DFT results

Formula  Symmetry  Theory  Theoretical direct gap E_g,dir [eV]  Isotropic shear modulus μ (Hill approximation) [GPa]  Isotropic Young's modulus in the Voigt–Reuss–Hill (VRH) scheme [GPa]  Elastic modulus C11 [GPa]  Elastic modulus C12 [GPa]  Elastic modulus C13 [GPa]
AgF₆KPb  P312, trigonal  HSE06 hybrid DFT  3.324  8.04  21.29  42.15  27.00  13.26